DFT results

| compound | space group | method | remark | energy of mixing from Ca3SiO and Ca3GeO in the Imma structure [meV/atom] |
|---|---|---|---|---|
| orthorhombic Ca₆SiGeO₂ | Imm2 | SCAN | doubtful: it includes the strain energy of another functional's geometry | -0.006 |